Simulation summary

Bi atom occupying an Ta site in amorphous Ta4N, mean over sites
functional: RPBE on r2SCAN geometries
remark: not checked against measurements; a learned potential made the glass
substitution energy relative to bulk Bi and bulk Ta: 2.10 eV

one Ti atom adsorbed on the Au(111) slab with an applied equibiaxial tensile strain of 3%
functional: PBEsol
remark: the same calculation in r2SCAN+rVV10 missed its lab check on metal adatoms; the adatom is metastable, as it's lower once it enters or rearranges the surface; functionals disagree on its spin
adsorption energy relative to the free atom (negative = bound): -4.615 eV

HfO2 (hafnium(IV) oxide), recoil event initiated on the oxygen sublattice, monoclinic baddeleyite structure, axes a < b < c, β = 99°, bonded to 3 Hf, 192-atom cell at 0 K, kicked along [0.56 1 0.7], 55° from pointing at a bonded neighbour, on a line that passes 0.8 Å from the O atom 2.7 Å ahead, one trajectory after a recoil of 35.7 eV
functional: r2SCAN molecular dynamics
primary knock-on atom (PKA) kinetic energy Ek at a simulation time of 313.09 fs: 0.22 eV
primary knock-on atom (PKA) kinetic energy Ek at a simulation time of 470.59 fs: 0.11 eV

vapor-phase ligand metathesis of ReF6 with AlH(CH3)2 giving ReHF5 and Al(CH3)2F
functional: transition-state theory with Eckart tunneling on ωB97M-V//ωB97X-D3(BJ)
remark: not checked against measurements; overstated, as the saddle lies below the reactants; strong spin-orbit coupling is left out
log10 of the high-pressure-limit rate constant (cm³ molecule⁻¹ s⁻¹) at 100 °C: -14.5
log10 of the high-pressure-limit rate constant (cm³ molecule⁻¹ s⁻¹) at 200 °C: -14.6
log10 of the high-pressure-limit rate constant (cm³ molecule⁻¹ s⁻¹) at 300 °C: -14.6
log10 of the high-pressure-limit rate constant (cm³ molecule⁻¹ s⁻¹) at 400 °C: -14.6

polar orthorhombic (Pca21) ZrO2 with Si on 3.12% of the cation sites and Ce on 3.12% of the cation sites, stress-free, one quasi-random Zr30SiCeO64 cell, uniform polarization reversal with the polar and spacer layers swapping roles
functional: r2SCAN+rVV10
remark: not checked against measurements
polarisation switching barrier: 16.4 meV per formula unit
energy of the polarization-reversed state with respect to the starting state, for a fixed dopant arrangement: 0.5 meV per formula unit
half of the polarisation reversal 2P_s along the c-axis: 46.2 μC/cm2

amorphous InGaZnO4 quenched at 3 K/ps, O atom (neighbours Zn at 2.00 Å (which has 5 O), Zn at 2.02 Å (5 O), Zn at 2.05 Å (4 O), In at 2.18 Å (5 O)), defect-free, quenched sample 5, 1 eV broadening, energy scale calibrated to ZnO's measured peak
functional: r2SCAN with half a core hole
remark: not checked against measurements; a learned potential made the glass
peak absorption cross section at the oxygen K edge (1st peak out of 3): 0.96 Mb
absolute height of the 2nd of 3 peaks in the oxygen K-edge absorption spectrum: 1.14 Mb
peak absorption cross section σ_peak at the oxygen K edge (3rd peak out of 3): 0.48 Mb

a 4-layer stack of GaS in AbbA BccB CaaC AccA stacking, sites lettered from the bottom, anions in capitals
functional: HSE06 on r2SCAN+rVV10 geometries
remark: not checked against measurements
Ev(Γ) vs. top-surface vacuum level: -6.279 eV
wavefunction weight on layer 1 from the bottom at the valence band edge Ev: 13 %
wavefunction weight on layer 2 from the bottom at the valence band edge Ev: 37 %
wavefunction weight on layer 3 from the bottom at the valence band edge Ev: 37 %
wavefunction weight on layer 4 from the bottom at the valence band edge Ev: 13 %
CB edge position (M point) vs. top vacuum level: -3.731 eV

MgZn7Se8 (F-43m), magnesium-site platinum (PtMg), an ordered alloy, with the pure elements as reservoirs
functional: HSE06
remark: a hybrid suits this metal reservoir poorly; not checked against measurements
defect formation energy with EF halfway between the VBM and CBM: 3.78 eV
defect charge state q (EF at midgap): 0.00 e
E_form at the VBM (q = +1): 3.07 eV
E_form at the VBM (q = 0): 3.78 eV
E_form at the VBM (q = -1): 5.51 eV
E_form at the VBM (q = -2): 8.00 eV

wurtzite Al0.67Sc0.33N(0001) film sandwiched between two Mo(110) electrodes under short-circuit boundary conditions, 8 cation planes thick, ordered alloy with zigzag chains of the rarer cation, bcc Mo strained to fit the film, single domain, with Y in place of all the outermost cations at its top interface, polarized toward the top interface
functional: r2SCAN+rVV10
remark: not checked against measurements; an interface reacted
out-of-plane zero-field polarization of the structure at the film center, relative to the layered hexagonal phase: 110.2 μC/cm2
electric flux density D at mid-thickness of the film: 112.2 μC/cm2
out-of-plane strain εzz in the middle of the film (vs. bulk at the same in-plane lattice constants): 0.6 %

gaseous Cr(OH)2, name: dihydroxochromium
functional: binary-encounter-Bethe (BEB) theory on G0W0 levels//ωB97X-D3(BJ)
remark: not checked against measurements
70 eV total electron ionisation (EI) cross-section: 8.24 Å²
100 eV total electron ionisation (EI) cross-section: 8.41 Å²
200 eV total electron ionisation (EI) cross-section: 7.30 Å²
500 eV total electron ionisation (EI) cross-section: 4.65 Å²
1000 eV total electron ionisation (EI) cross-section: 2.92 Å²

Ge(111):Cl with one Cl on every top-layer Ge atom, plus 3.2 adsorbed Cl per nm², removal of one surface atom as GeCl4(g), 1.25 nm² cell
functional: rev-vdW-DF2//r2SCAN+rVV10
remark: not checked against measurements; a rebuilt layer, which a real surface needn't reach; an upper bound
energy cost of removal at the easiest site found, with any ligands abstracted from the surface: 1.01 eV

monoclinic ZrO2, space group P21/c, doped with calcium (6.25% of cation sites) and containing 3.12% compensating oxygen vacancies, clamped to the polar phase's (001) plane at +2% biaxial strain, in its own lowest orientation, one quasi-random Zr30Ca2O62 cell
functional: r2SCAN+rVV10
remark: not checked against measurements; the polar phase is strongly distorted
total energy difference with respect to the Pca2_1 ferroelectric film: -50.8 meV per formula unit